When unstrained ZnS (6H, P63mc) is measured, the band gap is 3.84 eV. DFT-PBEsol gives 6H-ZnS in P63mc (+1.6% biaxial strain in the (0001) plane) a calculated smallest direct gap of 1.958 eV.